## GaN(0001) with adsorbed H, reaction NH2(g) + H* → NH3(g) (abstraction by a radical) at a surface Ga atom, H on 3 of every 4 surface atoms, 1.05 nm² slab cell
HSE06-D3(BJ)//r2SCAN+rVV10 results
remark: r2SCAN+rVV10 missed its lab check on barriers
activation barrier (from the adsorbed state): 0.02 eV
transition-state energy (relative to the separated reactants): -1.65 eV
reverse barrier (from the adsorbed products): 1.60 eV
overall barrier (largest rise from any state to a later one, desorption included): 1.97 eV

## bare Cu(111), reaction MoO2Cl2 → MoO2Cl* + Cl* at a full inhibitor layer of acetylacetone (enol) (bound by Hacac → C5H7O2* + ½ H2; 2.7 per nm²), less one molecule per cell,, 1.48 nm² cell
rev-vdW-DF2//r2SCAN+rVV10 results
remark: not checked against measurements; from a constrained structure, not a true saddle; the inhibitors move aside, over an unknown barrier
transition-state energy (relative to the separated reactants): -1.40 eV
shift of the transition-state energy by the inhibitor (inhibited less uninhibited surface, each at its best site): -0.64 eV

## thermal (plasma-free) ALD of Mo on Mo(110), MoOCl3 + NH3 chemistry, doses: 10 Pa for 2 s then 100 Pa for 10 s, with 5 s purges
a mean-field microkinetic model on RPBE//rev-vdW-DF2 (worse than guessing on published processes) results
remark: this model missed its lab check; saturation is unsure, as dense layers rebuild the surface; no growth of Mo; that may be false, as this functional puts deposition too far uphill; not yet steady
net Mo growth per cycle (200 °C): 0.00 atoms/nm²

## a-HfO2/a-InGaZnO4 interface with a nearby oxygen vacancy, a-InGaZnO4 side, 6.3 Å from interface 1, local coordination 2 Ga + 1 In
HSE06 results
remark: one site in one model; the glass itself may hold the carrier; a nearby site is lower; a lower state of another sort isn't counted; includes a wider rearrangement of the stack; not converged with the cell's size; a lower structure may be missing; this method missed its lab check; includes rebonding
mass-weighted displacement ΔQ between the charge states (+2/0): 30.0 amu^½ Å

## decomposition of chemisorbed or physisorbed Al(CH3)2F to surface-bound Al(CH3)2 and F on Al/Co-terminated CoAl(110)
harmonic transition-state theory on r2SCAN+rVV10//rev-vdW-DF2 results
remark: the same calculation in rev-vdW-DF2 missed its lab check on barriers; the slab's lower magnetic state isn't used
log10 of the forward rate constant in s⁻¹ (200 °C): 9.4
log10 of the forward rate constant in s⁻¹ (300 °C): 10.1
log10 of the forward rate constant in s⁻¹ (400 °C): 10.6
log10 of the backward rate constant in s⁻¹ (300 °C, per site at unit coverages): 11.9
log10 of the reaction probability per collision from the gas (300 °C): 0.0

## bare Si(100), with buckled dimers (p(2×2)), surface Si atom (bonded to 3 Si, and to Si of the adsorbate; 0.4 Å below the adsorbate-free surface's top heavy atom) beside intact adsorbed SiH2(NMe2)2, coverage 0.85 per nm²
r2SCAN ΔSCF on r2SCAN+rVV10 geometries results
remark: its lab check passed, but had no case like this; partly dissociated, with a bond stretched by over 18%
core-level Si 2p3/2 binding energy (from the vacuum level of the adsorbate-free surface, calibrated to one measured line): 104.18 eV
core-level Si 2p3/2 binding-energy shift (relative to the substrate's own line): -0.07 eV
initial-state part of the Si 2p3/2 shift (relative to the substrate's own line): -0.09 eV
final-state (screening) part of the Si 2p3/2 shift (relative to the substrate's own line): 0.02 eV

## sinoite (Si2N2O), Al replacing Si, charge 0, spin 1/2, about C1 symmetry, nucleus: O with 1 Si at 1.59 Å and 1 Al at 1.69 Å, 2.88 Å from the atom with the most spin
HSE06 results
isotropic ¹⁷O hyperfine coupling a: 0.23 MHz
axial ¹⁷O hyperfine coupling b (A∥ = a + 2b): -2.83 MHz
quadrupole coupling eQVzz/h of ¹⁷O: -3.33 MHz
field-gradient asymmetry η: 0.04
net spin on the atom (in its Voronoi cell): 0.014 electrons
net p spin on the atom (in its PAW sphere): 0.013 electrons

## intermediate of the gas-phase ligand exchange Ir(acac)(cod) + AlH3 → IrH(cod) + AlH2(acac), singlet, with both the old and the new bonds; acac: acetylacetonate, cod: 1,5-cyclooctadiene
ωB97X-D3(BJ) results
Ir-O distance (bond that the reaction breaks): 2.41 Å
Ir-O Mayer bond order (bond that the reaction breaks): 0.16
Al-H distance (bond that the reaction breaks): 1.79 Å
Al-H Mayer bond order (bond that the reaction breaks): 0.46
Ir-H distance (bond that the reaction forms): 1.72 Å
Ir-H Mayer bond order (bond that the reaction forms): 0.46

## amorphous InGaZnO4 generated with a cooling rate of 270 K/ps, Ga atom (bonded to 4 O; 2.67 Å from the defect) at interstitial H (charge +1; as a hydroxyl; nearest metals Ga at 2.3 Å, In at 2.5 Å, Ga at 2.5 Å, Zn at 2.6 Å and Ga at 2.7 Å)
r2SCAN results
remark: not checked against measurements; a learned potential made the glass; without the cell's charged background, about 0.2 eV higher per unit of positive charge; with the core hole its sign may differ
initial-state Ga 1s binding-energy shift (relative to its element's mean in the defect-free film): 0.65 eV
initial-state Ga 1s binding-energy shift (relative to the same atom without the defect): 0.16 eV

## isolated Al adatom at the B-type step (triangular microfacet) on Co(0001)
RPBE results
distance to the nearest Co atom (at the step's foot): 2.48 Å
Bader charge (at the step's foot): 0.91 e
magnitude of its Hirshfeld spin moment (at the step's foot): 0.12 μB

## 4H-SiC(000-1) covered with H, reaction SiHCl(g) + H* → SiH2Cl* (insertion in a surface bond) at a surface C atom, 0.98 nm² surface cell
r2SCAN+rVV10 results
Si-C distance at the transition state (a bond that the reaction forms): 2.26 Å
Si-H distance at the transition state (a bond that the reaction forms): 1.52 Å
C-H distance at the transition state (a bond that the reaction breaks): 1.50 Å
lower bound on the transition state's imaginary frequency: 1164 cm-1

## amorphous In-Zn oxide (In:Zn = 1:2), O atom (bonded to 2 In and 2 Zn; 3.56 Å from the defect) at an O vacancy (charge +2; the missing O was bonded to 2 In and 2 Zn; nearest metals In at 2.2 Å, Zn at 2.3 Å, Zn at 2.4 Å, In at 2.6 Å and Zn at 3.4 Å)
LAK on r2SCAN geometries results
remark: such values missed their lab check; a learned potential made the glass; includes a lasting rearrangement of the glass
quadrupole coupling C_Q of ¹⁷O: 1.71 MHz

## wurtzite AlN (P63mc), V on Al's site, neutral, 2 unpaired electrons, 1e20 defects/cm³, averaged over directions
PBEsol (partly with r2SCAN force constants) + T-matrix and Boltzmann transport results
remark: the same calculation in r2SCAN missed its lab check; leaves out scattering by the defect's spin or reorientation
lattice thermal conductivity at 300 K (free paths limited by boundaries to 20 nm): 29.8 W/(m K)
lattice thermal conductivity at 300 K (free paths limited by boundaries to 100 nm): 64.1 W/(m K)
lattice thermal conductivity at 300 K (free paths limited by boundaries to 1000 nm): 109 W/(m K)

## La,F-codoped polar orthorhombic HfO2 (Pca2₁) with La on 3.12% of cation sites and F on 1.56% of anion sites, no applied stress, one quasirandom Hf31LaO63F supercell, single-domain homogeneous reversal, Pbcm-mediated, O crossing from one side of the cation planes to the other
r2SCAN results
remark: not checked against measurements
switching barrier: 171.3 meV per formula unit
energy of the reversed state relative to the start, with the dopants left in place: -0.1 meV per formula unit
spontaneous polarization (half the charge switched along c): 67.9 μC/cm²

## AuAl2 intermetallic (Fm-3m), V_Al–Cl complex
r2SCAN results
remark: not checked against measurements
log10 of the vacancies per host atom needed to trap half of the Cl (100 °C): -30.1
log10 of the vacancies per host atom needed to trap half of the Cl (400 °C): -16.5
log10 of the vacancies per host atom needed to trap half of the Cl (800 °C): -10.1

## a-ZrO2/a-Al2O3 interface with a nearby oxygen vacancy, 5.2 Å into the amorphous Al2O3 from interface 1, total charge +1, reaction: H in the O vacancy → the vacancy + H on a nearby anion
r2SCAN + harmonic transition-state theory results
remark: one path at one site in one model; only H's modes are counted; no tunnelling; not checked against measurements
kinetic isotope effect on the forward rate, hydrogen over deuterium (at 125 °C): 1.8
kinetic isotope effect on the forward rate, hydrogen over deuterium (at 400 °C): 1.6
kinetic isotope effect on the reverse rate, hydrogen over deuterium (at 125 °C): 4.0
kinetic isotope effect on the reverse rate, hydrogen over deuterium (at 400 °C): 2.4

## gas-phase dissociative ionization e⁻ + Mo(NtBu)H → Mo(NtBu)⁺ + H + 2 e⁻
PBE0-D3(BJ)//ωB97X-D3(BJ) results
remark: not checked against measurements
thermochemical threshold energy at 0 K: 8.83 eV

## a-InZnO (In:Zn = 1:1), Zn atom (bonded to 5 O at 1.94 to 2.35 Å), non-defective cell, melt-quench realization 3
HSE06 on r2SCAN geometries results
remark: such values missed their lab check; a learned potential made the glass
quadrupole coupling C_Q of ⁶⁷Zn: -21.4 MHz

## gas-phase reaction AlH2(NEt2) → AlH2(NHEt) + C2H4
transition-state theory on CCSD(T)//PBE0-D3(BJ) results
remark: not checked against measurements
log10 of the high-pressure rate constant in s⁻¹ (200 °C): -21.3
log10 of the high-pressure rate constant in s⁻¹ (300 °C): -15.1
log10 of the high-pressure rate constant in s⁻¹ (400 °C): -10.8

## O–Cs pair (neutral atoms, isolated), lowest-energy state found, with respect to the isolated atoms
scalar-relativistic ωB97M-V results
remark: not checked against measurements
interaction energy (0.5 Å apart): 869.5 eV
interaction energy (0.6 Å apart): 497.6 eV
interaction energy (0.7 Å apart): 304.1 eV
interaction energy (0.8 Å apart): 191.3 eV
interaction energy (0.9 Å apart): 118.3 eV
interaction energy (1 Å apart): 71.18 eV

## beta-Si3N4, S replacing N, N 2c site on the threefold axis, +1 charge state, free-carrier scattering neglected, defect concentration 1 × 10²⁰ cm⁻³, directionally averaged
r2SCAN + T-matrix and Boltzmann transport results
remark: this method missed its lab check on dopants that give free carriers; the defect's scattering is probably a little low; this method makes the pure crystal's conductivity far too high
lattice thermal conductivity at 300 K (with only the defect's force-constant change): 144 W/(m K)

## gaseous Cr(CO)3, name: tricarbonylchromium
r2SCAN-D4//ωB97X-D3(BJ) results
remark: a ground state's spin is unsure
electronic energy of the singlet relative to the quintet: -0.17 eV
electronic energy of the triplet relative to the quintet: 0.22 eV

## wurtzite AlN alloyed with Y at 8.33% of cation sites, where Y-containing and Y-free basal cation planes alternate, no applied stress, Al44Y4N48 supercell, polarization reversed uniformly by way of the layered hexagonal phase
LDA results
remark: not checked against measurements
switching barrier: 210.7 meV per formula unit
energy of the reversed state relative to the start, with the dopants left in place: 0.0 meV per formula unit

## interstitial H in a TiN(001)/a-HfO2/TiN(001) stack with an excess of 5.2 O per nm², 6.1 Å from the electrode's outermost atomic layer at interface 1, in the amorphous HfO2, 8.6×10¹³ cm⁻²
HSE06 results
remark: one site in one model
number of Bader electrons that the electrode gains from the defect: 0.46
length of the H atom's shortest bond, to O: 0.980 Å
Bader charge of the H atom: 0.64 e